{"formula": "the reaction Al(CH3)2Cl* → Al(CH3)Cl* + CH3* on Rh(111)", "xc": "harmonic transition-state theory on r²SCAN+rVV10//rev-vdW-DF2", "remark": "the same calculation in rev-vdW-DF2 missed its lab check on barriers; it probably has a faster way to split; the slab's lower magnetic state isn't used", "log10 of the forward rate constant in s⁻¹ at 200 °C": 12.2, "log10 of the forward rate constant in s⁻¹ at 300 °C": 12.2, "log10 of the forward rate constant in s⁻¹ at 400 °C": 12.2, "log10(k_rev/s⁻¹) at 300 °C, per site at unit coverages": 9.2, "log10 of the reactive sticking probability at 300 °C": 0.0}
{"formula": "the reaction MoCl2* + H* → MoCl* + HCl* on Si-terminated tetragonal MoSi2(112)", "xc": "harmonic transition-state theory on RPBE//rev-vdW-DF2", "log10(kf/s⁻¹) at 200 °C, per site at unit coverages": -3.9, "log10(kf/s⁻¹) at 300 °C, per site at unit coverages": -0.8, "log10(kf/s⁻¹) at 400 °C, per site at unit coverages": 1.4, "log10(k_rev/s⁻¹) at 300 °C, per site at unit coverages": 9.1}
{"formula": "reaction NH3* → NH2* + H* on Ru(0001) precovered with 1.3 chd per nm²", "case": "1.59 nm² cell, chd: 1,3-cyclohexadiene", "xc": "harmonic transition-state theory on optB88-vdW//rev-vdW-DF2", "remark": "the same calculation in rev-vdW-DF2 missed its lab check on clean surfaces' barriers; the search may have missed a lower arrangement of the layer", "log10 of the forward rate constant in s⁻¹ at 200 °C": 2.4, "log10 of the forward rate constant in s⁻¹ at 300 °C": 4.2, "log10 of the forward rate constant in s⁻¹ at 400 °C": 5.5, "log10(k_rev/s⁻¹) at 300 °C, per site at unit coverages": 2.3}
{"formula": "splitting of CHCCC* into co-products CHC* and C2* on the (321) face of molybdenum", "xc": "harmonic transition-state theory on RPBE//rev-vdW-DF2", "log10 of the forward rate constant in s⁻¹ at 200 °C": 9.2, "log10 of the forward rate constant in s⁻¹ at 300 °C": 9.9, "log10 of the forward rate constant in s⁻¹ at 400 °C": 10.4, "log10(k_rev/s⁻¹) at 300 °C, per site at unit coverages": 1.9}
{"formula": "reaction Mo(OH)* → Mo* + OH* on Mo/N-terminated β-Mo2N(001)", "xc": "harmonic transition-state theory on r²SCAN+rVV10//rev-vdW-DF2", "remark": "the same calculation in rev-vdW-DF2 missed its lab check on barriers", "log10 of the forward rate constant in s⁻¹ at 200 °C": 1.9, "log10 of the forward rate constant in s⁻¹ at 300 °C": 3.6, "log10 of the forward rate constant in s⁻¹ at 400 °C": 4.8, "log10(k_rev/s⁻¹) at 300 °C, per site at unit coverages": 11.9}
{"formula": "the reaction Ti(CH3CH(CH3)O)3(NH3)* → Ti(CH3CH(CH3)O)2(NH3)* + CH3CH(CH3)O* on N/Ti-terminated TiN(100)", "xc": "harmonic transition-state theory on r²SCAN+rVV10//rev-vdW-DF2", "remark": "the same calculation in rev-vdW-DF2 missed its lab check on barriers", "log10 of the forward rate constant in s⁻¹ at 200 °C": -1.1, "log10 of the forward rate constant in s⁻¹ at 300 °C": 1.4, "log10 of the forward rate constant in s⁻¹ at 400 °C": 3.1, "log10(k_rev/s⁻¹) at 300 °C, per site at unit coverages": 7.9}
{"formula": "the reaction Ta(N(CH3)2)3(NH)* → Ta(N(CH3)2)3N* + H* on N-terminated ε-TaN(10-11)", "xc": "harmonic transition-state theory on rev-vdW-DF2", "remark": "this method missed its lab check on barriers", "log10 of the forward rate constant in s⁻¹ at 200 °C": 0.4, "log10 of the forward rate constant in s⁻¹ at 300 °C": 2.6, "log10 of the forward rate constant in s⁻¹ at 400 °C": 4.1, "log10(k_rev/s⁻¹) at 300 °C, per site at unit coverages": -5.9}
{"formula": "the reaction Al(CH3CH(CH3)O)(N(CH3)2)* → Al(CH3CH(CH3)O)* + N(CH3)2* on Al-terminated Al3Ti(110)", "xc": "harmonic transition-state theory on optB88-vdW//rev-vdW-DF2", "remark": "the same calculation in rev-vdW-DF2 missed its lab check on barriers", "log10 of the forward rate constant in s⁻¹ at 200 °C": 2.5, "log10 of the forward rate constant in s⁻¹ at 300 °C": 4.5, "log10 of the forward rate constant in s⁻¹ at 400 °C": 6.0, "log10(k_rev/s⁻¹) at 300 °C, per site at unit coverages": 8.8}
{"formula": "the reaction CH2NH* → CH2* + NH* on Cu(111)", "xc": "harmonic transition-state theory on RPBE//rev-vdW-DF2", "log10 of the forward rate constant in s⁻¹ at 200 °C": -7.4, "log10 of the forward rate constant in s⁻¹ at 300 °C": -4.1, "log10 of the forward rate constant in s⁻¹ at 400 °C": -1.8, "log10(k_rev/s⁻¹) at 300 °C, per site at unit coverages": 6.1, "log10 of the reactive sticking probability at 300 °C": -19.1}
{"formula": "the reaction AlH(N(CH3)2)* → Al(N(CH3)2)* + H* on Al/Ir-terminated IrAl(110)", "xc": "harmonic transition-state theory on rev-vdW-DF2", "remark": "this method missed its lab check on barriers; a bond is so stretched that an adsorbate may be little more than its pieces", "log10 of the forward rate constant in s⁻¹ at 200 °C": 12.2, "log10 of the forward rate constant in s⁻¹ at 300 °C": 12.4, "log10 of the forward rate constant in s⁻¹ at 400 °C": 12.5}
{"formula": "dissociation of Ni(cyclo[C(CHCH₃)CHCHCHCH])* into Ni* and cyclo[C(CHCH₃)CHCHCHCH]* on the Si-terminated NiSi₂(111) surface", "xc": "harmonic transition-state theory on optB88-vdW//rev-vdW-DF2", "remark": "the same calculation in rev-vdW-DF2 missed its lab check on barriers; a bond is so stretched that an adsorbate may be little more than its pieces", "log10 of the forward rate constant in s⁻¹ at 200 °C": 11.7, "log10 of the forward rate constant in s⁻¹ at 300 °C": 11.8, "log10 of the forward rate constant in s⁻¹ at 400 °C": 11.9}
{"formula": "Al(C₂H₅)₃Cl(ads) → Al(C₂H₅)₃(ads) + Cl(ads) on Al-terminated θ-phase CuAl₂(001)", "xc": "harmonic transition-state theory on RPBE//rev-vdW-DF2", "remark": "the saddle is mainly another motion than the bond's breaking", "log10 of the forward rate constant in s⁻¹ at 200 °C": 5.8, "log10 of the forward rate constant in s⁻¹ at 300 °C": 7.0, "log10 of the forward rate constant in s⁻¹ at 400 °C": 7.8, "log10(k_rev/s⁻¹) at 300 °C, per site at unit coverages": 7.5}